According to ωB97X-D3(BJ), the gas-phase reaction Ti(NH2)3Br + NH3 → Ti(NH2)4 + HBr has a reaction entropy change ΔS at 298 K and a pressure of 1 bar of 4.8 J/(mol K) and a ΔZPVE from reactants to products of -13.7 kJ mol⁻¹. According to ωB97X-D3(BJ), the gas-phase reaction InF3 + PH3 → In(PH2)F2 + HF has a reaction entropy change ΔS at 298 K and a pressure of 1 bar of 6.9 J/(mol K) and a ΔZPVE from reactants to products of 2.6 kJ mol⁻¹. At the ωB97X-D3(BJ) level, the gas-phase protolysis Nb(CH3O)F4 + CH3OH → Nb(CH3O)2F3 + HF shows a reaction entropy change ΔS at 298 K and a pressure of 1 bar of -22.9 J/(mol K) and a ΔZPVE from reactants to products of -5.7 kJ mol⁻¹. According to ωB97X-D3(BJ), the gas-phase ligand exchange NbH3Cp2 + Zn(C2H5)2 → NbH2(C2H5)Cp2 + ZnH(C2H5) has a reaction entropy change ΔS at 298 K and a pressure of 1 bar of -19.7 J/(mol K) and a ΔZPVE from reactants to products of 1.2 kJ mol⁻¹. According to ωB97X-D3(BJ), the gas-phase protolysis Ni(CH2CHCH2)2 + CH3C(O)OH → Ni(CH2CHCH2)(CH3C(O)O) + CH3CHCH2 has a reaction entropy change ΔS at 298 K and a pressure of 1 bar of 15.9 J/(mol K) and a ΔZPVE from reactants to products of -1.8 kJ mol⁻¹. According to ωB97X-D3(BJ), the gas-phase abstraction Pt(CH3)3Cp + NH2 → Pt(CH2)(CH3)2Cp + NH3 has a reaction entropy change ΔS at 298 K and a pressure of 1 bar of 5.0 J/(mol K) and a ΔZPVE from reactants to products of 3.1 kJ mol⁻¹. At the ωB97X-D3(BJ) level, the gas-phase abstraction Mo(PhEt)2 + CH3 → Mo(cyclo[C(CHCH3)CHCHCHCHCH])(PhEt) + CH4 (PhEt: ethylbenzene) shows a reaction entropy change ΔS at 298 K and a pressure of 1 bar of 8.7 J/(mol K) and a ΔZPVE from reactants to products of 3.2 kJ mol⁻¹. At the ωB97X-D3(BJ) level, the gas-phase ligand exchange PtH(CH3)(cod) + AlH3 → PtH2(cod) + AlH2(CH3) (cod: 1,5-cyclooctadiene) shows a reaction entropy change ΔS at 298 K and a pressure of 1 bar of 22.7 J/(mol K) and a ΔZPVE from reactants to products of 1.7 kJ mol⁻¹. According to PBE0-D3(BJ), the gas-phase reaction LaCp2I → LaCp2 + I (remark: not checked against measurements) has a molar reaction entropy Δ_rS_m at 298 K and 1 bar of 131 J/(mol K). At the ωB97X-D3(BJ) level, the gas-phase abstraction SiCl(CH3)3 + O → SiCl(CH2)(CH3)2 + OH shows a reaction entropy change ΔS at 298 K and a pressure of 1 bar of 40.4 J/(mol K) and a ΔZPVE from reactants to products of -13.7 kJ mol⁻¹. According to ωB97X-D3(BJ), the gas-phase ligand exchange InF3 + GeH4 → InHF2 + GeH3F has a reaction entropy change ΔS at 298 K and a pressure of 1 bar of 17.6 J/(mol K) and a ΔZPVE from reactants to products of 0.0 kJ mol⁻¹. At the ωB97X-D3(BJ) level, the oxidative addition reaction CoCl2 + CH4 → CoH(CH3)Cl2 in the gas phase (remark: spin-contaminated; a species has a lower, rearranged form) shows a reaction entropy change ΔS at 298 K and a pressure of 1 bar of -119.5 J/(mol K) and a ΔZPVE from reactants to products of -3.5 kJ mol⁻¹. At the PBE0-D3(BJ) level, the gas-phase reaction WCl4 + NH3 → WCl3(NH2) + HCl (remark: not checked against measurements) shows a molar reaction entropy Δ_rS_m at 298 K and 1 bar of 10 J/(mol K). According to ωB97X-D3(BJ), the ligand swap between SiH[N(CH3)2]3 and Zn(C2H5)2 in the gas phase, forming Si(CH2CH3)[N(CH3)2]3 + ZnH(C2H5) has a reaction entropy change ΔS at 298 K and a pressure of 1 bar of -18.6 J/(mol K) and a ΔZPVE from reactants to products of -0.3 kJ mol⁻¹.